crystal & space group & method & result \\
\hline
SnSi3O8 & C2 & GGA-PBE & density 2.796 g/cm³; mean distance to the nearest neighbour 1.657 Å; lattice constant a 7.332 Å; lattice constant b 7.302 Å; lattice constant c 7.342 Å; β of the conventional cell 90.44 ° \\
Sr2TiSnO6 & C2/m & GGA-PBE & density 5.617 g/cm³; mean distance to the nearest neighbour 2.103 Å; lattice constant a 9.815 Å; lattice constant b 5.674 Å; lattice constant c 5.704 Å; β of the conventional cell 125.4 ° \\
Al3Ru2Ta3 & Pmm2 & GGA-PBE & density 10.81 g/cm³; mean distance to the nearest neighbour 2.670 Å; lattice constant a 3.193 Å; lattice constant b 4.479 Å; lattice constant c 8.869 Å; mean distance from the Ta site to its 14 nearest neighbours 2.934 Å \\
MgPb2Se3 & P-3m1 & GGA-PBE & density 6.936 g/cm³; mean distance to the nearest neighbour 2.952 Å; lattice constant a 4.219 Å; lattice constant c 10.49 Å; mean distance from the Mg site to its 6 nearest neighbours 2.835 Å \\